Relaxed structures from a DFT study of a Si vacancy near the interface of SiO2 on 4H-SiC(1-100)

They can include metastable forms and reference structures, such as a clean host or a free molecule. Learned potentials proposed many of the starting structures, and made any amorphous part.

A periodic cell (C80H4O69Si111, charge -1, net moment 1 μB), relaxed in HSE06:
264
Lattice="12.3112 0 0 0 10.0772 0 -0.1149 0.7693 25.09" pbc="T T T"
Si 7.633 5.165 0.2
Si 4.537 5.276 0.184
C 7.774 7.07 0.205
C 1.501 7.181 0.249
C 4.618 7.19 0.16
H 3.05 10.027 0.185
Si 1.488 5.29 0.329
Si 10.756 5.141 0.369
C 10.751 7.033 0.375
Si 3.037 2.781 1.131
C 9.159 4.537 1.139
C 6.083 4.573 1.059
Si 3.07 7.758 1.139
Si 6.175 7.766 1.065
Si 12.304 2.644 1.172
Si 6.106 2.687 1.153
Si 9.193 2.692 1.242
C -0.002 4.531 1.184
C 3.045 4.674 1.191
Si 9.223 7.752 1.21
Si 12.289 7.755 1.194
C 3.055 9.626 1.207
C 9.201 9.648 1.195
C 12.244 9.634 1.207
C 6.178 9.65 1.174
Si 4.603 0.199 2.037
C 1.54 2.083 2.035
C 4.559 2.098 2.012
Si 1.511 0.19 2.053
Si 7.674 0.186 2.106
Si 10.732 0.181 2.111
C 7.641 2.082 2.077
C 10.752 2.076 2.079
Si 6.12 5.213 2.886
Si 9.187 5.206 2.928
C 3.069 7.133 2.917
C 6.157 7.112 2.854
C 12.295 7.096 2.945
Si 3.055 5.246 2.958
Si 12.291 5.195 2.959
C 9.215 7.102 2.952
Si 1.522 2.701 3.822
Si 4.579 2.705 3.808
Si 7.66 2.701 3.84
Si 10.749 2.698 3.843
C 1.521 4.59 3.843
C 4.594 4.596 3.811
C 7.651 4.589 3.807
C 10.735 4.585 3.818
Si 1.528 7.742 3.819
Si 4.615 7.747 3.793
Si 7.67 7.73 3.817
Si 10.755 7.724 3.841
C 1.51 9.63 3.823
C 4.605 9.636 3.812
C 7.676 9.618 3.853
C 10.744 9.614 3.858
Si 3.055 0.178 4.708
Si 6.133 0.181 4.721
Si 9.211 0.175 4.744
Si 12.288 0.179 4.726
C -0.021 2.073 4.705
C 3.052 2.075 4.702
C 6.12 2.075 4.695
C 9.207 2.071 4.717
Si 1.509 5.221 5.621
Si 4.596 5.223 5.593
Si 7.67 5.223 5.597
Si 10.742 5.215 5.605
C 1.53 7.116 5.583
C 4.609 7.119 5.574
C 7.672 7.114 5.58
C 10.752 7.107 5.602
Si 3.045 2.7 6.478
Si 6.133 2.699 6.468
Si 9.217 2.697 6.496
Si 12.279 2.695 6.484
C 3.057 4.591 6.495
C 6.127 4.587 6.468
C 9.211 4.579 6.48
C 12.273 4.577 6.488
Si -0.024 7.745 6.473
Si 3.065 7.734 6.485
Si 6.146 7.737 6.486
Si 9.221 7.742 6.495
C -0.025 9.626 6.492
C 3.052 9.624 6.481
C 6.139 9.626 6.487
C 9.219 9.626 6.504
C 4.593 2.071 7.326
C 1.5 2.071 7.356
C 7.67 2.071 7.355
C 10.756 2.084 7.388
Si 10.756 10.247 7.406
Si 1.508 10.254 7.381
Si 4.594 10.252 7.36
Si 7.682 10.253 7.384
Si 6.132 5.223 8.241
C 0.159 7.035 8.152
C 9.071 7.053 8.187
Si 3.054 5.22 8.287
Si 9.217 5.22 8.271
Si 12.263 5.204 8.28
C 3.077 7.114 8.268
C 6.146 7.113 8.253
Si 1.49 2.689 9.131
Si 4.596 2.7 9.081
Si 7.668 2.7 9.128
C 1.496 4.572 9.148
C 7.657 4.58 9.1
Si 4.627 7.726 9.146
C 4.598 9.61 9.123
Si 10.756 2.7 9.192
C 4.611 4.588 9.164
C 10.734 4.607 9.215
Si 1.521 7.747 9.161
Si 7.694 7.746 9.181
C 1.506 9.627 9.157
C 7.684 9.628 9.153
C 10.766 9.789 9.187
C 3.058 2.037 9.907
C 6.11 2.062 9.954
C 9.191 2.076 10.025
Si 3.062 10.219 10.009
Si 6.132 10.258 9.993
C 0 2.102 10.115
Si 9.222 10.248 10.064
Si -0.021 10.258 10.096
Si 7.649 5.231 10.843
Si 1.47 5.232 10.911
C 1.506 7.121 10.92
C 4.653 7.108 10.93
Si 4.644 5.215 10.976
Si 10.701 5.288 11.028
C 7.663 7.127 10.958
C 10.678 7.1 11.197
Si 3.031 2.693 11.601
Si 6.066 2.672 11.703
C 3.029 4.579 11.732
Si 9.203 2.682 11.79
C 6.2 4.544 11.848
C 9.111 4.549 11.777
Si 3.091 7.684 11.768
Si 6.159 7.8 11.834
Si 12.253 7.756 11.806
C 3.068 9.559 11.792
C 6.131 9.675 11.756
Si -0.012 2.758 11.925
C -0.046 4.648 11.93
Si 9.171 7.804 11.906
C -0.021 9.626 11.889
C 9.207 9.693 11.859
C 4.513 2.085 12.576
C 7.596 2.12 12.634
Si 4.585 10.273 12.639
C 1.615 2.045 12.65
C 10.734 2.087 12.708
Si 1.561 10.219 12.683
Si 7.638 10.334 12.672
Si 10.755 10.291 12.782
O 8.689 4.945 13.132
O 3.261 6.908 13.222
O 0.062 7.127 13.336
Si 2.981 5.316 13.436
Si 7.152 4.447 13.502
O 6.322 7.524 13.476
O 8.9 7.589 13.549
Si 0.103 5.524 13.606
H 10.664 2.477 13.732
O 2.129 2.508 13.934
O 7.306 2.838 13.87
H 4.62 9.832 14.047
Si 3.765 2.769 14.105
O 1.57 5.195 14.199
O 1.725 9.727 14.223
O 7.55 9.753 14.198
O 4.007 4.393 14.308
Si 7.592 8.127 14.345
O 10.814 9.843 14.367
O 6.634 5.122 14.845
O 11.398 5.133 14.81
O 4.198 2.084 15.479
Si 1.747 9.01 15.659
O 2.772 7.746 15.752
O 7.597 7.859 15.947
Si 11.166 9.43 15.889
O 0.222 8.553 15.981
O 11.022 3.122 16.448
Si 11.341 4.708 16.362
Si 6.101 5.167 16.36
O 5.062 6.41 16.45
O 9.933 8.694 16.602
O 11.478 0.637 16.807
Si 3.978 7.531 16.821
O 2.28 10.101 16.75
Si 4.199 2.843 16.904
O 5.482 3.795 16.954
O 2.953 3.853 17.101
O 10.127 5.461 17.103
O 4.621 9.027 17.08
O 0.449 4.939 17.151
O 7.416 5.279 17.245
Si 8.483 8.371 17.233
Si 11.685 2.055 17.462
O 0.925 2.431 17.711
Si 3.594 10.156 17.703
Si 1.53 3.929 17.836
O 4.186 1.574 17.918
Si 8.786 5.547 18
O 7.771 9.656 17.979
O 3.263 7.115 18.221
O 8.658 7.154 18.33
O 11.03 2.172 18.929
O 8.861 4.383 19.148
O 3.205 9.61 19.182
O 1.811 4.329 19.376
Si 8.01 10.219 19.51
Si 3.343 8.034 19.551
O 9.579 9.809 19.646
O 7.878 1.802 19.791
O 4.818 7.787 20.151
Si 8.545 3.27 20.313
O 11.704 8.192 20.363
Si 11.271 2.191 20.527
O 2.09 7.643 20.464
O 7.006 9.332 20.482
Si 10.672 9.398 20.758
Si 1.209 4.356 20.872
O 11.524 0.674 21.047
O 0.186 3.113 21.019
O 0.409 5.763 21.049
O 9.895 2.821 21.09
Si 0.623 7.37 21.071
Si 6.105 8.082 21.074
O 6.929 6.692 21.253
O 7.771 4.198 21.436
O 2.431 4.157 21.951
O 9.689 8.981 21.961
Si 7.795 5.66 22.17
O 9.236 6.435 22.351
O 5.483 8.357 22.531
O 0.639 7.905 22.581
Si 9.379 7.893 23.08
O 2.941 8.984 23.138
Si 2.744 4.513 23.502
Si 4.479 8.936 23.631
O 7.319 5.476 23.72
Si 1.413 8.796 23.664
O 0.765 10.302 23.7
O 4.094 5.421 23.762
O 4.978 10.497 23.755
O 7.654 0.898 23.881
O 10.497 0.868 23.914
O 1.461 5.424 23.918
O 8.007 8.235 23.92
H 10.691 5.497 24.047
O 10.652 8.11 24.06
Si 11.985 1.035 24.586
Si 6.181 1.116 24.577
Si 9.075 1.205 24.626
O 2.863 3.266 24.572
O -0.088 2.651 24.781
O 5.968 2.723 24.763
O 9.086 2.824 24.83

A periodic cell (C80H4O69Si111, charge -2, net moment 2 μB), relaxed in HSE06:
264
Lattice="12.3112 0 0 0 10.0772 0 -0.1149 0.7693 25.09" pbc="T T T"
Si 7.635 5.17 0.202
Si 4.538 5.28 0.186
C 7.776 7.075 0.203
C 1.503 7.186 0.246
C 4.62 7.194 0.156
H 3.054 10.034 0.183
Si 1.489 5.295 0.33
Si 10.758 5.146 0.371
C 10.754 7.039 0.373
Si 3.038 2.785 1.133
C 9.16 4.541 1.137
C 6.085 4.577 1.057
Si 3.073 7.764 1.141
Si 6.177 7.77 1.066
Si -0.006 2.649 1.173
Si 6.108 2.691 1.154
Si 9.195 2.696 1.243
C 0 4.536 1.181
C 3.046 4.679 1.189
Si 9.225 7.756 1.211
Si 12.291 7.76 1.196
C 3.058 9.632 1.204
C 12.246 9.639 1.204
C 6.179 9.654 1.172
C 9.203 9.653 1.193
Si 4.604 0.203 2.041
C 1.541 2.088 2.033
C 4.561 2.102 2.01
Si 1.513 0.195 2.055
Si 7.676 0.19 2.108
Si 10.735 0.186 2.114
C 7.643 2.086 2.075
C 10.754 2.08 2.077
Si 6.121 5.217 2.889
Si 9.19 5.211 2.931
C -0.013 7.1 2.94
C 3.073 7.138 2.911
C 6.158 7.115 2.85
C 9.217 7.107 2.947
Si 12.293 5.2 2.962
Si 3.055 5.251 2.961
Si 1.522 2.707 3.826
Si 4.58 2.709 3.812
Si 7.663 2.705 3.843
Si 10.752 2.702 3.846
C 1.522 4.596 3.842
C 4.595 4.6 3.809
C 7.653 4.592 3.806
C 10.736 4.588 3.815
Si 1.531 7.746 3.823
Si 4.616 7.749 3.796
Si 7.672 7.733 3.818
Si 10.759 7.727 3.846
C 1.513 9.635 3.818
C 4.607 9.64 3.811
C 7.678 9.622 3.851
C 10.747 9.617 3.855
Si -0.019 0.181 4.732
Si 3.056 0.181 4.711
Si 6.136 0.183 4.724
Si 9.215 0.177 4.747
C -0.019 2.078 4.703
C 3.053 2.079 4.7
C 6.122 2.078 4.693
C 9.209 2.073 4.714
Si 1.504 5.236 5.629
Si 4.595 5.228 5.598
Si 7.674 5.228 5.602
Si 10.745 5.222 5.61
C 1.53 7.125 5.572
C 4.61 7.123 5.573
C 7.673 7.118 5.573
C 10.756 7.109 5.595
Si 3.043 2.706 6.481
Si 6.135 2.701 6.471
Si 9.222 2.701 6.498
Si 12.278 2.71 6.488
C 3.056 4.596 6.494
C 6.129 4.59 6.466
C 9.213 4.581 6.479
C 12.271 4.586 6.49
Si -0.022 7.731 6.518
Si 3.058 7.734 6.489
Si 6.15 7.737 6.488
Si 9.229 7.738 6.497
C -0.02 9.628 6.485
C 3.053 9.628 6.479
C 6.141 9.627 6.486
C 9.223 9.627 6.501
C 4.593 2.073 7.322
C 1.5 2.076 7.353
C 7.673 2.071 7.353
C 10.757 2.09 7.385
Si 1.505 10.255 7.382
Si 4.594 10.253 7.36
Si 7.688 10.251 7.385
Si 10.765 10.251 7.4
Si 6.135 5.224 8.245
C 9.07 7.05 8.175
C 0.08 7.073 8.181
Si 3.045 5.23 8.289
Si 9.231 5.223 8.279
Si 12.25 5.265 8.287
C 3.076 7.12 8.269
C 6.151 7.113 8.255
Si 1.485 2.699 9.129
Si 4.595 2.7 9.08
Si 7.673 2.699 9.129
C 1.488 4.578 9.145
C 7.66 4.578 9.099
Si 1.47 7.729 9.136
Si 4.622 7.723 9.141
C 4.6 9.609 9.12
Si 10.759 2.711 9.196
C 4.609 4.588 9.16
C 10.735 4.604 9.228
Si 7.705 7.74 9.187
C 1.507 9.624 9.151
C 7.686 9.623 9.153
C 10.769 9.811 9.175
C 3.056 2.034 9.901
C 6.111 2.059 9.949
C 9.193 2.068 10.026
Si 3.056 10.212 10.001
Si 6.133 10.253 9.988
C 0.002 2.099 10.116
Si 9.224 10.239 10.068
Si -0.015 10.253 10.091
Si 7.656 5.228 10.844
Si 1.465 5.233 10.907
C 1.501 7.117 10.912
C 4.651 7.104 10.927
Si 4.644 5.212 10.972
C 7.666 7.121 10.968
Si 10.702 5.306 11.057
C 10.676 7.076 11.278
Si 3.029 2.688 11.594
Si 6.068 2.667 11.697
C 3.031 4.572 11.729
Si 9.205 2.677 11.79
C 6.2 4.538 11.845
C 9.111 4.537 11.781
Si 3.079 7.671 11.757
Si 12.239 7.733 11.822
Si 6.157 7.794 11.83
C 3.066 9.55 11.787
C 6.131 9.67 11.751
Si -0.007 2.757 11.925
C -0.035 4.64 11.94
Si 9.193 7.777 11.929
C -0.023 9.616 11.886
C 9.206 9.681 11.866
C 1.619 2.033 12.647
C 4.515 2.076 12.568
C 7.594 2.113 12.632
Si 4.583 10.264 12.628
C 10.737 2.08 12.708
Si 1.556 10.208 12.672
Si 7.638 10.328 12.668
Si 10.756 10.284 12.771
O 8.685 4.938 13.138
O 3.261 6.895 13.218
Si 2.983 5.304 13.431
O 0.167 7.137 13.365
Si 7.15 4.44 13.494
O 6.294 7.531 13.481
Si 0.128 5.532 13.605
O 8.871 7.595 13.58
H 10.666 2.47 13.731
O 2.138 2.486 13.935
O 7.299 2.832 13.87
H 4.615 9.829 14.039
Si 3.771 2.759 14.093
O 1.584 5.158 14.214
O 1.718 9.729 14.222
O 7.525 9.764 14.202
O 4.016 4.381 14.305
Si 7.562 8.137 14.348
O 10.813 9.846 14.368
O 6.632 5.117 14.842
O 11.41 5.159 14.815
O 4.203 2.08 15.476
Si 1.737 9.008 15.65
O 2.761 7.743 15.755
Si 11.156 9.435 15.885
O 7.565 7.876 15.958
O 0.214 8.563 15.997
O 11.022 3.135 16.445
Si 11.345 4.723 16.356
Si 6.098 5.164 16.35
O 5.055 6.405 16.45
O 9.92 8.7 16.603
O 2.277 10.099 16.745
O 11.457 0.643 16.812
Si 3.973 7.528 16.814
Si 4.199 2.841 16.894
O 5.481 3.795 16.958
O 2.953 3.849 17.103
O 10.13 5.469 17.109
O 4.618 9.023 17.075
O 0.448 4.944 17.162
O 7.414 5.279 17.241
Si 8.469 8.379 17.228
Si 11.678 2.063 17.456
O 0.92 2.432 17.71
Si 3.591 10.156 17.692
Si 1.529 3.928 17.834
O 4.185 1.573 17.913
Si 8.783 5.555 17.993
O 7.765 9.666 17.985
O 3.264 7.114 18.22
O 8.647 7.161 18.328
O 11.026 2.187 18.927
O 8.856 4.392 19.147
O 3.206 9.614 19.175
O 1.813 4.325 19.377
Si 3.346 8.039 19.544
Si 8.009 10.227 19.512
O 9.58 9.819 19.647
O 7.877 1.81 19.794
O 4.822 7.794 20.146
Si 8.544 3.279 20.311
O 11.709 8.202 20.36
Si 11.27 2.201 20.524
O 2.095 7.65 20.463
O 7.008 9.34 20.488
Si 10.674 9.406 20.756
Si 1.211 4.362 20.872
O 11.525 0.684 21.042
O 0.183 3.123 21.02
O 0.413 5.772 21.043
O 9.894 2.83 21.089
Si 0.628 7.379 21.07
Si 6.105 8.089 21.074
O 6.928 6.698 21.251
O 7.769 4.205 21.435
O 2.432 4.164 21.951
O 9.693 8.985 21.959
Si 7.796 5.668 22.171
O 9.238 6.442 22.342
O 5.478 8.361 22.528
O 0.644 7.913 22.578
Si 9.382 7.898 23.079
O 2.942 8.993 23.135
Si 2.745 4.52 23.505
Si 4.479 8.941 23.633
O 7.322 5.483 23.718
Si 1.415 8.802 23.667
O 0.764 10.308 23.696
O 4.096 5.427 23.759
O 4.983 10.501 23.75
O 7.657 0.903 23.88
O 10.498 0.874 23.911
O 1.462 5.433 23.915
O 8.007 8.236 23.914
H 10.69 5.508 24.047
O 10.654 8.113 24.057
Si 11.986 1.04 24.588
Si 6.184 1.12 24.58
Si 9.078 1.21 24.629
O 2.864 3.271 24.569
O -0.087 2.656 24.778
O 5.97 2.727 24.76
O 9.087 2.829 24.828

A periodic cell (C80H4O69Si111, charge -3, net moment 1 μB), relaxed in HSE06:
264
Lattice="12.3112 0 0 0 10.0772 0 -0.1149 0.7693 25.09" pbc="T T T"
Si 7.637 5.168 0.208
Si 4.539 5.279 0.189
C 7.778 7.074 0.205
C 1.504 7.185 0.247
C 4.622 7.194 0.155
H 3.053 10.035 0.184
Si 1.489 5.294 0.334
Si 10.758 5.146 0.376
C 10.755 7.038 0.375
Si 3.038 2.783 1.137
C 9.161 4.54 1.138
C 6.085 4.576 1.057
Si 3.075 7.763 1.145
Si 6.179 7.769 1.072
Si -0.006 2.647 1.177
Si 6.108 2.689 1.158
Si 9.196 2.694 1.247
C 0 4.534 1.181
C 3.047 4.677 1.188
Si 9.227 7.755 1.217
Si 12.291 7.759 1.203
C 3.058 9.631 1.204
C 12.246 9.637 1.206
C 6.181 9.653 1.173
C 9.204 9.651 1.196
Si 4.603 0.201 2.045
C 1.542 2.086 2.031
C 4.561 2.101 2.009
Si 1.514 0.194 2.062
Si 7.677 0.188 2.115
Si 10.736 0.184 2.123
C 7.643 2.085 2.075
C 10.754 2.078 2.077
Si 6.122 5.216 2.895
Si 9.191 5.21 2.938
C -0.012 7.098 2.94
C 3.077 7.136 2.907
C 6.161 7.114 2.851
C 9.219 7.105 2.949
Si 3.054 5.25 2.965
Si 12.294 5.198 2.969
Si 1.52 2.705 3.832
Si 4.58 2.708 3.817
Si 7.664 2.703 3.848
C 1.524 4.593 3.842
C 4.596 4.598 3.809
C 7.653 4.591 3.806
C 10.736 4.586 3.815
Si 1.535 7.745 3.826
Si 4.617 7.748 3.801
Si 7.675 7.733 3.825
C 1.513 9.633 3.819
C 4.607 9.638 3.811
Si 10.754 2.699 3.852
Si 10.762 7.725 3.857
C 7.679 9.621 3.852
C 10.746 9.614 3.858
Si -0.021 0.173 4.749
Si 3.054 0.178 4.717
Si 6.136 0.181 4.729
C -0.018 2.07 4.7
C 3.053 2.077 4.7
C 6.122 2.077 4.693
C 9.208 2.072 4.711
Si 9.218 0.175 4.759
Si 1.5 5.239 5.637
Si 4.593 5.227 5.603
Si 7.675 5.228 5.609
Si 10.748 5.219 5.619
C 1.536 7.125 5.562
C 4.613 7.121 5.573
C 7.676 7.118 5.576
C 10.759 7.105 5.599
Si 3.038 2.703 6.486
Si 6.136 2.7 6.477
Si 9.228 2.7 6.502
Si 12.271 2.704 6.49
C 3.055 4.594 6.493
C 6.128 4.589 6.466
C 9.21 4.58 6.477
C 12.272 4.574 6.482
Si -0.015 7.718 6.542
Si 3.057 7.731 6.494
Si 6.152 7.738 6.491
Si 9.237 7.745 6.503
C -0.025 9.62 6.494
C 3.053 9.625 6.478
C 6.14 9.627 6.486
C 9.223 9.628 6.505
C 4.592 2.072 7.321
C 1.498 2.07 7.353
C 7.673 2.071 7.353
C 10.755 2.09 7.37
Si 1.496 10.247 7.387
Si 4.591 10.25 7.362
Si 7.691 10.25 7.39
Si 10.762 10.241 7.459
Si 6.136 5.226 8.247
C 0.113 7.031 8.167
C 9.055 7.037 8.174
Si 3.041 5.232 8.292
Si 9.239 5.21 8.285
Si 12.264 5.261 8.283
C 3.092 7.118 8.27
C 6.158 7.115 8.255
Si 1.48 2.691 9.134
Si 4.592 2.697 9.081
Si 7.674 2.7 9.135
C 1.496 4.563 9.146
C 7.658 4.579 9.098
Si 1.46 7.713 9.121
Si 4.627 7.722 9.138
C 1.498 9.614 9.148
C 4.599 9.608 9.12
Si 10.757 2.683 9.195
C 4.61 4.585 9.158
C 10.742 4.589 9.226
Si 7.709 7.751 9.191
C 7.686 9.629 9.153
C 10.752 9.766 9.175
C 3.057 2.025 9.899
C 6.107 2.059 9.948
C 9.175 2.078 10.033
Si 3.044 10.202 9.994
Si 9.265 10.243 10.038
Si 6.136 10.253 9.984
C 0.009 2.095 10.12
Si 12.24 10.234 10.055
Si 7.66 5.228 10.843
Si 1.464 5.226 10.9
C 1.503 7.109 10.907
C 4.652 7.101 10.926
Si 4.644 5.21 10.969
C 7.667 7.121 10.969
Si 10.704 5.294 11.053
C 10.676 7.052 11.3
Si 3.026 2.682 11.588
Si 6.068 2.664 11.694
C 3.032 4.566 11.728
C 6.13 9.668 11.75
Si 9.2 2.678 11.783
C 6.199 4.537 11.844
C 9.11 4.535 11.785
Si 3.075 7.665 11.75
Si 12.238 7.73 11.811
Si 6.157 7.794 11.825
C 3.063 9.544 11.784
Si -0.006 2.75 11.912
C -0.031 4.632 11.939
Si 9.199 7.78 11.922
C -0.03 9.611 11.88
C 9.206 9.681 11.86
C 1.618 2.027 12.643
C 4.514 2.072 12.566
C 7.592 2.113 12.631
Si 4.58 10.26 12.62
C 10.736 2.078 12.701
Si 1.546 10.203 12.654
Si 7.644 10.328 12.657
Si 10.754 10.28 12.756
O 8.683 4.943 13.143
O 3.262 6.89 13.217
Si 2.981 5.298 13.425
O 0.183 7.139 13.362
Si 7.15 4.437 13.487
O 6.292 7.532 13.482
Si 0.13 5.534 13.591
O 8.871 7.599 13.581
H 10.667 2.467 13.724
O 2.137 2.476 13.937
O 7.297 2.831 13.873
H 4.611 9.827 14.034
Si 3.768 2.754 14.085
O 1.583 5.154 14.214
O 1.715 9.731 14.215
O 7.521 9.769 14.199
O 4.01 4.376 14.31
Si 7.561 8.143 14.338
O 10.81 9.855 14.368
O 6.629 5.114 14.839
O 11.415 5.168 14.815
O 4.201 2.078 15.474
Si 1.733 9.011 15.636
O 2.758 7.745 15.753
Si 11.155 9.44 15.876
O 7.563 7.883 15.955
O 0.213 8.569 16.001
Si 11.347 4.729 16.349
Si 6.096 5.163 16.342
O 11.023 3.141 16.447
O 5.054 6.405 16.453
O 9.923 8.705 16.609
O 2.275 10.1 16.739
O 11.454 0.645 16.816
Si 3.971 7.529 16.806
Si 4.197 2.843 16.886
O 5.478 3.798 16.961
O 2.951 3.852 17.105
O 10.132 5.471 17.11
O 4.617 9.024 17.074
O 0.446 4.947 17.168
O 7.411 5.279 17.238
Si 8.468 8.382 17.219
Si 11.677 2.066 17.453
O 0.919 2.434 17.715
Si 3.588 10.159 17.682
Si 1.528 3.931 17.833
O 4.182 1.575 17.91
Si 8.78 5.558 17.985
O 7.766 9.669 17.985
O 3.264 7.116 18.217
O 8.644 7.164 18.323
O 11.025 2.191 18.926
O 8.853 4.396 19.144
O 3.205 9.618 19.17
O 1.815 4.327 19.378
Si 3.348 8.044 19.537
Si 8.01 10.229 19.51
O 9.58 9.823 19.651
O 7.877 1.813 19.794
O 4.823 7.799 20.14
Si 8.543 3.285 20.309
O 11.713 8.209 20.361
Si 11.269 2.207 20.522
O 2.097 7.655 20.459
O 7.008 9.343 20.488
Si 10.675 9.41 20.76
Si 1.213 4.366 20.872
O 11.524 0.69 21.042
O 0.181 3.129 21.02
O 0.415 5.777 21.04
O 9.893 2.836 21.087
Si 0.632 7.385 21.071
Si 6.104 8.091 21.074
O 6.926 6.7 21.25
O 7.768 4.209 21.432
O 2.432 4.167 21.953
O 9.696 8.985 21.96
Si 7.795 5.671 22.173
O 9.238 6.445 22.336
O 5.473 8.363 22.524
O 0.648 7.917 22.578
Si 9.383 7.897 23.083
O 2.943 8.997 23.137
Si 2.745 4.523 23.51
Si 4.48 8.942 23.638
O 7.324 5.485 23.718
Si 1.416 8.804 23.674
O 0.762 10.308 23.696
O 4.988 10.501 23.748
O 4.097 5.429 23.757
O 7.659 0.902 23.881
O 10.498 0.873 23.912
O 1.462 5.436 23.914
O 8.006 8.232 23.912
H 10.688 5.512 24.049
O 10.656 8.112 24.057
Si 11.986 1.039 24.595
Si 6.186 1.119 24.585
Si 9.079 1.208 24.636
O 2.865 3.271 24.567
O -0.087 2.655 24.777
O 5.971 2.726 24.76
O 9.087 2.829 24.829
